Y16Bi15VO48 (space group P1) by r2SCAN (remark: the magnetic order is undecided) -> maximum atomic magnetic moment μ_max 1.43 μB, Js 0.02 T, lowest energy among non-FM spin configurations, referenced to FM 0.0 meV per magnetic atom
Sb4(TeO4)(PO4)3 (space group Cm) by vdW-DF-cx (remark: the magnetic order is undecided) -> maximum atomic magnetic moment μ_max 0.28 μB, Js 0.03 T, lowest energy among non-FM spin configurations, referenced to FM 0.0 meV per magnetic atom
CuMgP2O7 (space group P-1) by r2SCAN+U+rVV10 -> maximum atomic magnetic moment μ_max 0.77 μB, Js 0.00 T, lowest energy among non-FM spin configurations, referenced to FM -6 meV per magnetic atom
HfV2Ga4 (space group I4/mmm) by r2SCAN -> maximum atomic magnetic moment μ_max 1.38 μB, Js 0.00 T, modulus of the electron spin polarization P(EF) 0.00 %, lowest energy among non-FM spin configurations, referenced to FM -94 meV per magnetic atom
CeNi (space group Cmcm) by r2SCAN+rVV10 (remark: the magnetic order is undecided) -> maximum atomic magnetic moment μ_max 0.65 μB, Js 0.24 T, modulus of the electron spin polarization P(EF) 51 %, lowest energy among non-FM spin configurations, referenced to FM 3.6 meV per magnetic atom
Gd2Te3 (gadolinium sesquitelluride) (space group P-4m2) by r2SCAN -> maximum atomic magnetic moment μ_max 7.06 μB, Js 0.00 T, lowest energy among non-FM spin configurations, referenced to FM -2 meV per magnetic atom
Fe3PtSb8 (space group P2/m) by r2SCAN (remark: the magnetic order is undecided) -> maximum atomic magnetic moment μ_max 2.09 μB, Js 0.00 T, modulus of the electron spin polarization P(EF) 0.00 %, lowest energy among non-FM spin configurations, referenced to FM -22 meV per magnetic atom
Pr5Ni19 (space group R-3m) by r2SCAN (remark: 4f moments left out; the magnetic order is undecided) -> maximum atomic magnetic moment μ_max 0.48 μB, Js 0.17 T, modulus of the electron spin polarization P(EF) 36 %, lowest energy among non-FM spin configurations, referenced to FM 0.0 meV per magnetic atom